Calculated properties

| formula | symmetry | theory | remark | result |
|---|---|---|---|---|
| In7Ge3 | P-3m1 | PBEsol | - | net moment 0.00 μB per atom |
| Pt3AlO2 | P-3m1 | r2SCAN | the magnetic order is undecided | net moment 0.03 μB per atom |
| cubic Zn3O4Se2Te | P2_13 | r²SCAN+rVV10 | - | computed band gap 2.88 eV |
| monoclinic AgIr2Cr | C2/m | r2SCAN | - | density 15.60 g/cm³; energy above competing phases 111 meV/atom; cohesive energy 5.23 eV/atom; states at Fermi level 0.44 per eV per atom |
| tetragonal FeYSiH | P4/nmm | r2SCAN | - | largest atomic moment 2.35 μB; magnetisation 0.00 T; size of the spin polarisation at Fermi level 0.00 %; lead of parallel spins over the best other order -36 meV per magnetic atom |
| tetragonal Mn12Ho | I-4m2 | r2SCAN | 4f moments left out; the magnetic order is undecided | net moment 0.00 μB per atom |
| monoclinic MoB2O6 | C2 | AFQMC on cohesion (with the RPA's size correction) | - | cohesive energy by AFQMC 6.12 eV per atom; share of the cohesive energy that comes from correlation 40 % |
| tetragonal WInO3 | I4mm | r2SCAN | - | energy of formation -1.68 eV per atom |
| orthorhombic Ti3ScN5 | Cmcm | r²SCAN+rVV10 | - | energy of formation -1.86 eV per atom |
| triclinic BiSn2F | P1 | r²SCAN+rVV10 | - | volume 28.5 Å³ per atom |
| tetragonal Ag2CoFe | P4mm | r2SCAN | - | density 9.52 g/cm³; energy above competing phases 168 meV/atom; cohesive energy 3.72 eV/atom; states at Fermi level 0.44 per eV per atom |
| orthorhombic CoBi2O5 | Cmc2_1 | r²SCAN+U+rVV10 | - | net moment 0.00 μB per atom |